Calculated properties

mBEEF predicts that a Ru atom occupying a Pb lattice site in pyrite-type O2Pb (Pa-3) (1 of 8 replaced) (remark: doubtful: the moment doesn't fit the electron count, so bands are partly filled on this k-mesh) has a calculated gap between filled and empty levels of 0.000 eV.